Simulation summary

tetragonal BeAg2SnTe4 (space group I-42m), +1.5% [100]/[001] shear strain by PET-OMAD-S (machine-learned potential) -> frequency of the lowest Γ-point optical mode (negative values denote imaginary frequencies) 40.78 cm-1
monoclinic SnSi4Ge2C (space group Cm) by r2SCAN+SOC -> volume 19.2 A^3/atom
cubic Fr2PdH6 (space group Fm-3m), at p = 1 GPa by DFT-r2SCAN (remark: without LO-TO splitting) -> highest phonon wavenumber at q = 0 (without LO–TO splitting) 1971 cm-1
rhombohedral Zr4CN3 (space group R-3m), at p = 9 GPa by r2SCAN+SOC -> DOS within ~0.2 eV of E_F 0.285 states/eV per atom
HfZrTi2Ta4Ge4 (space group Amm2) by DFT-r2SCAN -> theoretical E_gap 0.00 eV
tetragonal EuFeGe3 (space group I4mm) by DFT-HSE06 (remark: doubtful) -> frequency of the lowest Γ-point optical mode (negative values denote imaginary frequencies) 38.35 cm-1
CoPdSn4 (space group P4/mmm) by DFT-HSE06 -> E_f -0.17 eV per atom
rhombohedral Y2Pt3Zn (space group R-3m) by DFT-r2SCAN -> E_f -1.10 eV per atom
trigonal TeAsBr (space group P3m1) by DD-r2SCANH -> theoretical lowest direct band-gap energy E_dir 1.597 eV
rhombohedral BaPdZn2 (space group R-3m), (0001) plane strained biaxially by +1.2% by optB88-vdW -> frequency of the lowest Γ-point optical mode (negative values denote imaginary frequencies) 53.89 cm-1
BeHgCdS3 (space group Imm2) by DFT-HSE06 -> m_e* 0.19 m_e
tetragonal ordered KCl0.5Br0.5 (space group P4/mmm) by DFT-r2SCAN -> theoretical lowest direct band-gap energy E_dir 5.371 eV
tetragonal HfSc3Ta4Ga4 (space group I4mm), under uniaxial strain of -1.5% in the [100] direction by r2SCAN+D3(BJ)-ATM -> DOS within ~0.4 eV of E_F 0.650 states/eV per atom, strain-induced change in total energy 3.670 meV per atom, uniaxial stress (tension positive) -4.053 GPa
Cs3AgO2 (space group Ibam) by r2SCAN+D3(BJ) (remark: doubtful) -> hole effective mass m_h* harmonically averaged over directions 2.834 m_e
CrB-type scandium monosilicide, under uniaxial strain of -2% in the [010] direction by DFT-r2SCAN -> maximum first-shell Sc–neighbour separation r_max 2.924 Å, average strain perpendicular to the loading direction 0.298 %
tetragonal YHfRuAg (space group P4mm) by DFT-HSE06 -> volume 20.2 A^3/atom